Calculated properties

compound, case, theory, remark, Hf 4f7/2 CLS relative to the substrate component [eV]
hydroxylated m-HfO2(-111) with terminal and bridging OH coverages of 2.3 and 2.3 nm⁻², "surface Hf atom (bonded to 6 O and H; 1.7 Å below the adsorbate-free surface's top heavy atom) beside reacted Ta(NMe2)5 (turned into C10H31N5Ta (with H from the slab, on Hf and O)), coverage 0.76 per nm²", HSE06 ΔSCF on r2SCAN+rVV10 geometries, "its lab check passed, but had no case like this; other products may be lower; less sure, as electrons probably drifted into a level that the hole pulls down; less sure for a transition metal in a compound", 0.25